Calculated properties

Fe2IrCo2NiGa2 (space group P-4m2), Pd substituting for Ni, 1 in 4 by DFT-r2SCAN (remark: doubtful) => total spin moment ms of the cell 41.38 μB
InS (space group Pnnm), substitutional bismuth on the indium site (BiIn), 1 out of 16 by DFT-HSE06 => calculated largest gap near EF 0.945 eV, calculated occupied-unoccupied gap 0.945 eV; vs experiment: undoped InS (β, orthorhombic, Pnnm): band gap 2.07 eV (indirect)
InAl4PSb4 (space group I-4), (100) surface, 19.2 Å film by WC => electron affinity (EA) 4.22 eV
LuCuCoP2 (space group I-4m2) by MACE-MPA-0 (machine-learned potential) => min. optical phonon freq. at Γ (imag. as negative) 99.13 cm-1
CaCu2Zn9 (space group P6/mmm) by DFT-r2SCAN => DOS within ~0.4 eV of EF 0.239 states/eV per atom
Mg3YSc3(0001) slab (space group P6_3/m), 13.1 Å thick film by DFT-r2SCAN => calculated electronic band gap 0.00 eV
Ag8Sn3 (space group C2/m) by DFT-HSE06 => calculated electronic band gap 0.00 eV
CuAgSn8 (space group C222) by DFT-PBEsol => DOS within ~0.4 eV of EF 0.442 states/eV per atom, maximum zone-centre phonon frequency ω_max of the modelled cell 158.1 cm-1, alloy formation enthalpy from the Ccce parent compounds AgSn4 and CuSn4 0.630 meV per atom
Y2Pd3RhGe4 (space group C222), substitutional cobalt on the palladium site (CoPd) (4-fold site), 1 out of 9 by PET-OMat-S (machine-learned potential) => substitution energy E_sub 0.49 eV
NbW2MoTe8 (space group P3m1), neutral niobium-on-tellurium antisite (NbTe) (site 4 of 8), 36 atoms per supercell, pure elements as reference by DFT-HSE06 (remark: doubtful: it includes the strain energy of another functional's geometry) => formation enthalpy 3.11 eV
CaZrO3(11-20) slab (space group R3c), 11.3 Å thick film by DFT-r2SCAN => ionization potential (IP) 6.18 eV
K2HfH6 (space group P-62m) by DFT-PBEsol => average high-frequency dielectric constant 3.845, static refractive index n(0) averaged over directions 1.961, Δn (ne − no) 0.181
In4BiTe2 (space group I41/amd), Sb substituting for Bi, 1 in 4 by DFT-PBEsol => substitution energy E_sub -0.03 eV
BaSrSI2 (space group P1) by PET-OMAD-S+D3(BJ) (machine-learned potential) => formation enthalpy -2.13 eV atom⁻¹
Ca4AsS2Cl (space group I4/mmm) by DFT-HSE06 => calculated largest gap near EF 2.254 eV, calculated occupied-unoccupied gap 2.254 eV
YPt3Ni2 (space group P6/mmm), neutral hydrogen at an interstitial site (H(i)), 36 atoms per supercell by DFT-HSE06 => DOS within ~0.4 eV of EF 0.601 states/eV per atom